Simulation summary

We ran dielectric-dependent range-separated hybrid r2SCAN on an adjacent Fe-on-W and O-on-Se substitution pair in suspended monolayer 2H-WSe₂ (remark: a charge is only barely stable) and found that its most stable charge state for EF at midgap is 0.00 e, its most positive stable charge state is 1 e and its most negative stable charge state is -2 e.
We ran r2SCAN+rVV10 on Fe on Te's site in free-standing monolayer 2H-MoTe2 and found that its most stable charge state for EF at midgap is 0.00 e.